Computed values

1. InGaZnO4 in a low-density amorphous state at 4.75 g/cm³, 10 O atoms (those within 4 Å of the defect) at an O vacancy (charge 0; the missing O was bonded to 1 In, 1 Ga and 1 Zn; nearest metals Ga at 1.5 Å, In at 1.9 Å, Zn at 2.2 Å, Ga at 3.3 Å and Ga at 3.4 Å): r2SCAN (remark: not checked against measurements; a learned potential made the glass) average initial-state O 1s core-level binding energy shift relative to the same atoms in the defect-free structure 0.06 eV
2. adlayer of CH2CHCH2 on the Si termination of MnP-type RhSi(011) in the b < a < c setting, periodic surface cell of 1.58 square nanometres: rev-vdW-DF2 electron work function at a surface coverage of 3.8 nm⁻² 4.11 eV, adsorbate Bader charge, averaged over the adlayer, at 3.8 adsorbates/nm² -0.72 e, electron work function at a surface coverage of 4.4 nm⁻² 4.34 eV, adsorbate Bader charge, averaged over the adlayer, at 4.4 adsorbates/nm² -0.71 e, electron work function at a surface coverage of 5.1 nm⁻² 4.57 eV, adsorbate Bader charge, averaged over the adlayer, at 5.1 adsorbates/nm² -0.62 e
3. single gas-phase pair of neutral Se and Sr atoms, lowest state identified, spin-unrestricted SCF: scalar-relativistic ωB97M-V (remark: unlike r2SCAN's) twice the total spin projection (2S_z) at 1.3 Å 0.00
4. gas-phase reaction Ir(acac)(CO)2 → Ir(CO)2 + acac, acac: acetylacetonato: a collision-limit estimate on CCSD(T)//PBE0-D3(BJ) (remark: not checked against measurements; spin-orbit coupling is treated only roughly) log10 of an upper bound on the high-pressure rate constant in s⁻¹ at 200 °C -27.9, log10 of an upper bound on the high-pressure rate constant in s⁻¹ at 300 °C -19.4, log10 of an upper bound on the high-pressure rate constant in s⁻¹ at 400 °C -13.5
5. single gas-phase pair of neutral Ag and Ta atoms, energetically lowest electronic state obtained: scalar-relativistic r2SCAN HOMO energy at 0.9 Å -4.44 eV, HOMO energy at 1 Å -4.56 eV, HOMO energy at 1.1 Å -4.41 eV, HOMO energy at 1.2 Å -4.45 eV, HOMO energy at 1.3 Å -4.18 eV, HOMO energy at 1.4 Å -3.95 eV
6. alpha-Al2O3 in R-3c, Be_Al center, ground-state configuration in each charge state: DD-r2SCAN (remark: not checked against measurements) trap level Et − Ev (0/1-) 2.24 eV, pressure coefficient of ε(0/-1) − EV -5 meV/GPa, pressure derivative of the (0/-1) level depth below the conduction-band minimum 55 meV/GPa
7. amorphous 3:1:2 indium-gallium-zinc oxide, Zn atom (bonded to 4 O at 1.87 to 2.05 Å), non-defective cell, melt-quench realization 5: r2SCAN with semicore states (remark: such values missed their lab check; a learned potential made the glass) ⁶⁷Zn quadrupole coupling constant (C_Q) -28.3 MHz
8. CFCO on Rh(211): rev-vdW-DF2 shortest O-Rh distance (adsorbate O, surface Rh) 2.07 Å, shortest C-Rh distance (adsorbate C, surface Rh) 2.02 Å, O–C bond length in the adsorbate 1.28 Å, carbon–carbon bond length in the adsorbate 1.46 Å, C–F bond length in the adsorbate 1.36 Å